Within r2SCAN+rVV10, 2D TaOBrI of NbOI2 type with alternating Br–I bridge order and metal pairing across Br (relaxed from a polar initial structure) (remark: not checked against measurements; it has no polar well) is found to have a r(Ta–O) at the 6-coordinate Ta site of 1.93 Å, a r(Ta–Br) at the 6-coordinate Ta site of 2.59 Å and a r(Ta–I) at the 6-coordinate Ta site of 2.87 Å.